Calculated properties

| Compound | Symmetry | System | Functional | Remark | Result | lab value |
|---|---|---|---|---|---|---|
| hexagonal Cr2O3 | P6_322 | - | r2SCAN+U | - | ρ 5.20 g/cc; energy relative to competing phases 47 meV/atom | Cr2O3 (eskolaite, R-3c): density 5.245 g/cm³ (X-ray) |
| tetragonal MnCo2Cu2Be2Ga | P4/mmm | - | DFT-r2SCAN | - | net magnetic moment μ 0.0 Bohr magnetons per atom | - |
| cubic ScMgCrH6 | F-43m | - | DFT-r2SCAN | - | net magnetic moment μ 0.1 Bohr magnetons per atom | - |
| orthorhombic Ni2Fe3Te3 | Cmcm | - | DFT-r2SCAN | - | compression modulus 77 GPa | - |
| rhombohedral YIrW3O12 | R-3 | (01-12) facet | DFT-r2SCAN | - | surface formation energy 0.5 J/m^2 | - |
| orthorhombic VNiSi2 | Pbam | - | DFT-r2SCAN | the magnetic order is undecided | net magnetic moment μ 0.0 Bohr magnetons per atom | - |
| Sc2IrO6 | P321 | - | DFT-r2SCAN | - | V/N 12 Å3/atom | - |
| orthorhombic LiRaCl3 | Pnma | - | r2SCAN0 | - | calculated electronic band gap 7.7 eV | - |
| Tm2S3 | P63/mcm | - | DFT-r2SCAN | - | ρ 5.34 g/cc; energy relative to competing phases 114 meV/atom | Tm2S3 (Ho2S3 type, P21/m): density 6.27 g/cm³ |
| monoclinic CoPt2Te4 | C2/m | NSP calculation | r2SCAN+rVV10 | - | ρ 10.09 g/cc; crystal binding energy relative to isolated atoms 4.10 eV atom⁻¹; electronic density of states at the Fermi level N(EF) 0.445 per eV per atom | - |
| trigonal Mg3AgSb3 | P3m1 | - | r2SCAN+rVV10 | - | ΔEf -0.3 eV atom⁻¹ | - |
| orthorhombic MnPdPt | Pmmm | - | DFT-r2SCAN | - | net magnetic moment μ 0.4 Bohr magnetons per atom | - |
| rhombohedral ScAlO3 | R3c | - | AFQMC on cohesion (against r2SCAN) | - | change in cohesive energy on going from DFT to auxiliary-field QMC -0.05 eV atom⁻¹ | - |
| rhombohedral Sr2Be3Sc2SiO10 | R3m | - | DFT-r2SCAN | - | electronic contribution to the dielectric constant from r2SCAN 3.45 | - |
| orthorhombic LaYMgO4 | P2_12_12_1 | - | DFT-r2SCAN | - | net magnetic moment μ 0.0 Bohr magnetons per atom | - |
| rhombohedral As2TeSe2 | R3m | - | r2SCAN+D4 | - | compression modulus 37 GPa | - |